DFT results

Sc2InN3 (P4/mmm, #123), +3% axial strain in the [001] direction; DFT-r2SCAN; V/N 12.0 Å³ per atom
NiCu2Al (Cmmm, #65); DFT-PBE; V/N 12.3 Å³ per atom
Nb2VN3 (Immm, #71); DFT-PBEsol; V/N 9.9 Å³ per atom
Nd2VCrO6 (P4/mmm, #123), 8 GPa; SevenNet-l3i5 (machine-learned potential); V/N 11.5 Å³ per atom